We ran RPBE//rev-vdW-DF2 on the splitting of surface-bound SiH2I2 into adsorbed SiH2I and one iodine adatom on the silicon-terminated (112) face of tetragonal MoSi2 precovered with 19.4 molybdenum atoms per square nanometer (1.24 nm² cell) (remark: the path may rise further; only an estimate, as no saddle converged; a reactant or product has no intact minimum; further bonds break past the saddle) and found that its ETS − E(gas-phase reactant) is -0.54 eV.
We ran r²SCAN on the Ge_Y–O_i complex in cubic Y2O3 (charge +2, C1 symmetry, further mode above the host's phonon bands: the only one, largest on an O with 1 Ge, 3 Y and 2 O as neighbours) and found that its harmonic wavenumber ν̃ is 683 cm-1.
When CH3C* on Al/Cu-terminated η2-CuAl(001) (b < c < a) (1.23 nm² cell) is calculated with rev-vdW-DF2 (remark: not checked against measurements), the mean energy of formation per adsorbate from CH4(g) and H2(g) at 0.8 per nm² is 2.16 eV and the mean energy of formation per adsorbate from CH4(g) and H2(g) at 4.1 per nm² is 2.19 eV.
We ran RPBE//rev-vdW-DF2 on the loss of one H atom from adsorbed SiH(CH3)3 to the Mo(110) surface, leaving Si(CH3)3* and H*, at a (CH3)3CN precoverage of 2.9 per nm² (1.75 nm² cell) (remark: the clean surface's value is doubtful; the saddle is mainly another motion than the bond's breaking; the clean surface's cell may differ in width) and found that its transition-state energy relative to that on the clean surface, both referenced to the gas phase is 1.52 eV.
We ran ωB97M-V/SMD//B3LYP-D4 on the second saddle point on the aqueous OH⁻ cleavage path of the Ge-Ge bond of GeH2(GeH3)-GeH3 (cluster model of germanium) (6 further explicit waters, etchant at 1 mol/L, direct path with no adduct; at this point: H transfer) and found that its IAO partial charge of the central Ge is 0.67 e and its charge of the departing Ge atom in the intrinsic atomic orbital basis is -0.02 e.
When a Zn atom (bonded to 4 O; 2.98 Å from the defect) at an O vacancy (charge +2; the missing O was bonded to 3 Ga; nearest metals Ga at 2.3 Å, Ga at 2.3 Å, Ga at 2.9 Å, Zn at 3.0 Å and Ga at 3.0 Å) in amorphous phase of In-Ga-Zn-O with 1:4:1 cation stoichiometry is calculated with LAK on r2SCAN geometries (remark: such values missed their lab check; a learned potential made the glass; includes a lasting rearrangement of the glass; the sign means little, as η is near 1), the ⁶⁷Zn quadrupolar coupling constant C_Q is 10.4 MHz.
We ran r2SCAN+rVV10//rev-vdW-DF2 on the reaction SiI2N(C(CH3)(NCH3))(CH3)* → SiIN(C(CH3)(NCH3))(CH3)* + I* on Co/Si-terminated CoSi2(110) (remark: the same calculation in rev-vdW-DF2 missed its lab check) and found that its transition-state energy relative to the adsorbed reactant is 0.15 eV.
When the band of the scissor of CH2 bonded to C and N (mixed with the antisymmetric deformation of CH3 bonded to C; the lower in wavenumber of 2 such; one mode per cell) at the reacting site before the step N-Hf(NH2)(NEtMe)2* + NH3 → N-Hf(NH2)2(NEtMe)* + HNEtMe (earlier: Hf(NEtMe)4 binds at N-H and loses NEtMe as HNEtMe, then NH3 replaces the grafted group's NEtMe with NH2, releasing HNEtMe) on (0001) face of beta-Si3N4 carrying 6.0 NH2 sites and 6.0 NH sites per nm² (1.5 nm² cell) is calculated with GGA-PBEsol (remark: not checked against measurements), the IIR per cell (E ⊥ surface) is 0.0 km/mol.
When the gas-phase oxidative addition Ir(Me-amd)(CO) + H2 → IrH2(Me-amd)(CO) (Me-amd: N,N'-dimethylacetamidinate) is calculated with ωB97M-V//ωB97X-D3(BJ) (remark: this method missed its lab check on activation energies; a lower saddle may exist), the enthalpy change at 298 K from the separated reactants to the singlet activated complex of step 2 of 2 is -121.0 kJ mol⁻¹.
When the aqueous cleavage of the Si-O bond of Si(OSiH3)3-OSiH3 (a cluster model of SiO2) by HF2⁻ with NH4⁺ (3 further explicit waters, etchant at 1 mol/L, its parts already together, associative path) is calculated with r2SCAN-D4/SMD//B3LYP-D4 (remark: this method missed its lab check; the change with temperature is unreliable), the log10 of the reaction rate per bond in 1/s from the Eyring equation at 80 °C with the preassociated etchant complex at 1 M is 3.2.
When the band of the C-H stretch of CH3 bonded to N (the 6th highest in wavenumber of 7 such; 4 modes per cell) at the reacting site after the step Ta(NMe2)5 → Ta(NMe2)4* + NMe2* on Ru(0001) (clean) (1.0 nm² cell) is calculated with GGA-PBEsol (remark: such values missed their lab check in r2SCAN+rVV10; another conformer than in r2SCAN+rVV10; the product may have lower forms), the harmonic freq. (intensity-weighted avg.) is 2545 cm-1.
We ran HSE06-D3(BJ)//r2SCAN+rVV10 with a ωB97M-V cluster correction on the etch step (*Ge)2(*GeH)Ge• + CF3I(g) → (*Ge)2(*GeH)GeI + CF3(g) (the dangling bond taking I from CF3I) on Ge(100)-(2×1), with one H on each dimer atom (1.28 nm² cell) (remark: r2SCAN+rVV10 missed its lab check on barriers; no saddle was found; semilocal DFT tends to lower or remove radicals' barriers; the barrier from the intact adsorbed state is unknown) and found that its overall energy barrier (largest increase from any state to a subsequent one, including desorption) is 0.10 eV.
When the band of the twist of GeH2 bonded to two Ge (one mode per cell) at the reacting site after the step Ge2H6(g) → Ge2H5* + H* (at the two atoms of one dimer (bare Ge and bare Ge)) on pristine Si(001)(2×1) (2.4 nm² cell) is calculated with r2SCAN+rVV10 (remark: the product may have lower forms), the band position (harmonic approximation) is 611 cm-1 and the ω_harm (D in place of H) is 436 cm-1.
When the H3O⁺-assisted cleavage of the Si–N bond of Si(NH2)2(OH)-NH2 (a Si3N4 model cluster) by H3PO4 in water (3 further explicit waters, etchant at 1 mol/L, its parts already together, associative path) is calculated with ωB97M-V/SMD//B3LYP-D4 (remark: this method missed its lab check; no saddle was found, so a constrained structure stands in for it), the relative Gibbs energy of TS1 (Si-O formation, 25 °C, separated reactants taken as zero) is -21.1 kJ mol⁻¹.
We ran HISS on the Mg_Hf–H_i complex in Hf1 O4 Zr1 (Pc) (net spin 1 μB at charge -2 and 0 μB at charge -3) (remark: one charge is never the lowest (negative U); the pair isn't bound at some charges; one vibration describes it poorly; the host also self-traps holes; such values missed their lab check) and found that its full width at half maximum of the emission band at 0 K for hole capture at charge -3 is 0.54 eV.
We ran r2SCAN+rVV10 on wurtzite AlN with Zn on 16.7% of the cation sites and Si on 16.7% of the cation sites ((0001) film at -2% biaxial strain, one quasi-random Al32Zn8Si8N48 cell, uniform polarization reversal through the layered hexagonal structure) and found that its volume per cation site (TS) is 19.68 Å^3, its transition-state c/a ratio is 1.624 and its calculated band gap Eg (at the transition state) is 2.73 eV.
When the gas-phase protolysis SiBr3I + HI → SiBr2I2 + HBr is calculated with PBE0-D3(BJ)//ωB97X-D3(BJ) (remark: the same calculation in ωB97M-V missed its lab check on activation energies), the enthalpy of the singlet transition state relative to the separated reactants at 298 K is 148.6 kJ mol⁻¹.
When Ir on Ta's site in rock-salt TaC (Fm-3m) is calculated with r²SCAN (remark: not checked against measurements), the relaxation volume is -0.6 Å^3, the rate of change of formation energy with (001) in-plane biaxial tensile strain is 22 meV/% and the strain derivative of the defect formation energy under uniaxial tension along [100] is 9 meV/%.
When Cr_C in 3C-SiC (charge +1, 3 unpaired electrons, Cr relaxed off the site, like an interstitial beside a vacancy) is calculated with PBEsol (partly with r2SCAN force constants) + T-matrix (remark: not checked against measurements; the defect's scattering is probably a little low; a charged defect's resonance can depend on the cell's size; leaves out scattering by the defect's spin or reorientation), the minimum resonant phonon-scattering frequency, sharp or broad, from the phase shifts δ(ω) is 3.0 THz.
We ran RPBE on rescaled rev-vdW-DF2 geometries on a ferromagnetic Ni(111) slab with one Nb-for-Ni substitution 4.0 Å below the surface (remark: the same calculation in rev-vdW-DF2 missed its lab check on pure metals) and found that its incorporation energy of Nb in place of Ni with respect to crystalline Nb and ferromagnetic crystalline Ni is -0.67 eV.
We ran r2SCAN+rVV10 on the reaction H* + H* → H2(g) (recombinative desorption) at two bonded surface atoms (In-H and N-H) on otherwise clean InN(10-10) (1.61 nm² cell) and found that its change in activation barrier due to zero-point energy is -0.14 eV and its difference in zero-point energy between the separated products and the reactant state (products minus reactant) is -0.20 eV.
We ran rev-vdW-DF2 on the surface reaction IrF6(ads) + B(ads) → IrF5(ads) + BF(ads) on Ir(100) and found that its Ir-F bond length in the transition state (breaking bond) is 1.95 Å, its F-B separation at the saddle point for the nascent bond is 2.55 Å, its magnitude of the imaginary frequency at the transition state in the rigid-slab approximation is 28 cm-1, its net Bader charge of the adsorbate at the transition state is -1.01 e and its zero-point vibrational energy correction to the forward reaction barrier is 0.00 eV.
We ran r²SCAN on interstitial Au (Au_i) diffusion in zircon-type HfSiO4 (path: the lowest for long-range travel along one line, charge -1) (remark: a rival form or path lies close; not checked against measurements) and found that its migration barrier at a hydrostatic volumetric strain of -1.5% is 0.400 eV, its migration barrier at a hydrostatic volumetric strain of +1.5% is 0.365 eV, its migration energy at -2% biaxial strain in the (001) plane is 0.462 eV, its migration energy at +2% biaxial strain in the (001) plane is 0.219 eV, its activation energy for migration in the most favorable orientation, uniaxially stressed along [100] to -1% strain is 0.411 eV and its activation energy for migration in the most favorable orientation, uniaxially stressed along [100] to +1% strain is 0.332 eV.
When an O atom (neighbours Ga at 1.85 Å (which has 4 O), Zn at 1.92 Å (4 O), In at 2.06 Å (4 O); 3.03 Å from the defect) at an O vacancy (charge 0; the missing O was bonded to 1 In, 1 Ga and 1 Zn; nearest metals Ga at 1.7 Å, Zn at 1.7 Å, In at 2.9 Å, Ga at 3.1 Å and Ga at 3.2 Å) in amorphous phase of In-Ga-Zn-O with 1:2:1 cation stoichiometry is calculated with LAK ΔSCF on r2SCAN geometries (remark: not checked against measurements; a learned potential made the glass; includes a lasting rearrangement of the glass), the O 1s binding energy relative to the average for oxygen in the defect-free film is 0.61 eV.